rev-vdW-DF2//r²SCAN+rVV10 predicts that (cyclopentadienyl)tris(dimethylamido)hafnium adsorbed on a full inhibitor layer of butylphosphonic acid (bound by BuPO3H2 + OH* → PC4H10O3* + H2O; 3.4 per nm²) on amorphous SiO2 with 4.1 OH per nm² (1.45 nm² cell) (remark: not checked against measurements; one patch of a glass that a learned potential made; the slab has a lower form) has a molecular adsorption energy (negative if bound) of -0.74 eV.